DFT results

With HSE12, we obtain for the (001) facet of CuMn$_2$As$_2$O$_8$ (space group P$\bar{1}$) (6.2 Å slab) an electron affinity of 4.12 eV.

Calculations on the (010) surface of Ga3Al2As4Sb (space group Cm) (8.2 Å film) with HSE12s yield an electron affinity of 3.92 eV.

Calculations on the (10$\bar{1}$0) facet of 4H-carborundum (H-capped slab of thickness 8.0 Å) with DFT (PBEsol) yield an electron affinity of 2.37 eV.

With HISS, we obtain for the (100) surface of RbKSb2S4 (space group C2) (11.4 Å film) an electron affinity of 2.78 eV.

Calculations on a neutral sulfur-on-tin antisite in a sheet of SnHfSSe$_3$ (calculated in a cell of 24 atoms) with DFT (r2SCAN) (remark: doubtful) yield an electron affinity of 5.39 eV.

Calculations on the (010) facet of YGe$_2$NbO$_6$ (space group Amm2) (12.4 Å slab) with SOGGA yield an electron affinity of 3.30 eV.

Calculations on the (110) facet of caesium silver iron chloride double perovskite (14.3 Å slab) with DFT (r2SCAN) (remark: not the ground state) yield an electron affinity of 5.44 eV.

Calculations on the (311) facet of cuprite (red copper oxide) (5.1 Å slab) with r²SCAN+D4 yield an electron affinity of 4.41 eV. When Cu2O (cuprite, Pn-3m) is measured, the electron affinity is 3.3 eV (approximate).

With r²SCAN+D3(BJ), we obtain for an ultrathin sheet of nickel phosphorus triselenide (NiPSe$_3$) (space group R$\bar{3}$) (number of layers: 2) (remark: not the ground state) an electron affinity of 4.75 eV.

Calculations on the (100) facet of calcium dioxide (CaO$_2$) (space group Pna2$_1$) (14.0 Å slab) with PBEsol+D3(BJ) yield an electron affinity of 1.00 eV.

Calculations on a sheet of Mo3S2SeTe3 (space group Cm) (1 layer) with DFT (LDA) (remark: doubtful) yield an electron affinity of 4.26 eV.

With HSE06+D3, we obtain for an ultrathin sheet of Zr$_2$S$_3$Se (space group C2/m) (1 monolayer) an electron affinity of 5.04 eV.

Calculations on an ultrathin sheet of Mo$_3$W$_2$S$_9$Se with hybrid DFT (HSE06) (remark: doubtful) yield an electron affinity of 3.88 eV.

Calculations on the (110) facet of Zr$_3$Ba$_2$O$_8$ (space group C2/m) (17.2 Å slab) with HSEsol yield an electron affinity of 0.98 eV.

Calculations on a sheet of HgSe (space group Pnma) (3 layers) with HISS yield an electron affinity of 4.43 eV.

Calculations on the (110) facet of CaSr$_2$BN$_3$ (space group P4/mmm) (7.8 Å slab) with DFT (PBEsol) yield an electron affinity of 1.74 eV.

Calculations on a sheet of H4NI (space group P4/nmm) (1 layer) with r²SCAN+D3(BJ) yield an electron affinity of 1.90 eV.

With SG4, we obtain for the (010) facet of CaCs$_2$ClI$_3$ (space group Immm) (6.0 Å slab) an electron affinity of 1.49 eV.

With HISS, we obtain for the (010) facet of RhCs$_4$O$_4$ (space group C2/m) (9.9 Å slab) an electron affinity of 2.41 eV.

Calculations on the (001) facet of SnCaBa (space group Pnma) (14.3 Å slab) with DFT (r2SCAN) yield an electron affinity of 1.84 eV.

Calculations on the (100) facet of indium orthotantalate (InTaO$_4$) (space group Cmmm) (6.8 Å slab) with DFT (PBEsol) yield an electron affinity of 5.78 eV.

Calculations on the (100) surface of Li2SnO3 (space group Cmc21) (5.0 Å film) with HSE06@PBE yield an electron affinity of 3.38 eV.

Calculations on a sheet of GeP with DFT (r2SCAN) yield an electron affinity of 4.32 eV.

Calculations on an ultrathin sheet of PbAt$_2$ (space group R$\bar{3}$m) (number of layers: 2) with LAK yield an electron affinity of 3.74 eV.

With DFT (r2SCAN), we obtain for the (11-20) surface of FrScSe2 (space group P63/mmc) (8.0 Å film) an electron affinity of 2.07 eV.

With SOGGA, we obtain for the (11$\bar{2}$0) facet of ScLuLa$_2$O$_6$ (space group P3m1) (7.4 Å slab) an electron affinity of 1.22 eV.

Calculations on the (110) surface of MgZrNi2Bi2 (space group I-42d) (4.4 Å film) with DFT (PBEsol) yield an electron affinity of 3.73 eV.

Calculations on the (010) surface of ScInZnSe3 (space group P21/m) (3.9 Å film) with TASK yield an electron affinity of 2.97 eV.

Calculations on a sheet of MgMoO4 (space group C2/c) (1 layer) with r²SCAN+D3(BJ) yield an electron affinity of 4.73 eV.

With DFT (PBEsol), we obtain for the (100) facet of GaIn$_4$As$_5$ (space group I$\bar{4}$m2) (4.2 Å slab) an electron affinity of 3.97 eV.

With rVV10, we obtain for the (111) facet of RuSr$_2$H$_6$ (space group Fm$\bar{3}$m) (13.0 Å slab) an electron affinity of 1.28 eV.

With DFT (r2SCAN), we obtain for the (001) facet of stannous sulfide (SnS) (space group P2$_1$2$_1$2$_1$) (13.9 Å slab) an electron affinity of 3.43 eV. Measurements on SnS (Pnma) find an electron affinity of 3.65 eV (single crystal, 300 K, XPS and IPES).